Calculated properties

Compound & Symmetry & Method & Energy of mixing from Sc2Ge2Se5 and Sc2Ge2S5 in the P-3m1 structure [meV/atom] \\
\hline
Sc$_2$Ge$_2$Se$_2$S$_3$ & P3m1, No. 156 & rev-vdW-DF2 & 12.52 \\